Crystal	System	Functional	Remark	Net Hirshfeld spin moment on the cluster [μB]	Adhesion energy against the free cluster frozen in this shape (positive if bound) [eV]
Co 4-mer on clean Si(100) reconstructed p(2×2) with buckled dimers	lowest-energy structure lying parallel to the surface	r²SCAN+rVV10	an atom lies within the surface; its magnetic state differs between methods; the flat form isn't level	2.5	12.80